{"compound": "first transition state in the aqueous cleavage of the Ge-O bond of Ge(OH)3-OSiH3 (a cluster model of SiGe's oxide) by HF", "system": "4 further explicit waters, etchant at 1 mol/L, associative path; at this point: Ge-F forms", "method": "ωB97M-V/SMD//B3LYP-D4", "Ge-O Wiberg bond order (bond to the leaving group)": 0.73, "intrinsic atomic orbital charge on the central Ge [e]": 1.78, "intrinsic atomic orbital charge on the leaving O [e]": -0.98, "Ge-F Wiberg bond order (forming bond)": 0.10}
{"compound": "intermediate in the aqueous cleavage of the Ge-O bond of Ge(OH)3-OSiH3 (a cluster model of SiGe's oxide) by acid hydrolysis with H3O⁺", "system": "no further explicit waters, etchant at 1 mol/L, associative path; at this point: adduct", "method": "ωB97M-V/SMD//B3LYP-D4", "Ge-O Wiberg bond order (bond to the leaving group)": 0.37, "intrinsic atomic orbital charge on the central Ge [e]": 1.78, "intrinsic atomic orbital charge on the leaving O [e]": -0.80}
{"compound": "the first intermediate in the aqueous cleavage of the Ge-O bond of Ge(OGeH3)2(OH)-OGeH3 (a cluster model of GeO2) by HF", "system": "3 further explicit waters, etchant at 1 mol/L, associative path; at this point: adduct", "method": "ωB97M-V/SMD//B3LYP-D4", "Ge-O Wiberg bond order (bond to the leaving group)": 0.71, "intrinsic atomic orbital charge on the central Ge [e]": 1.72, "intrinsic atomic orbital charge on the leaving O [e]": -0.91, "Ge-F Wiberg bond order (new bond)": 0.42}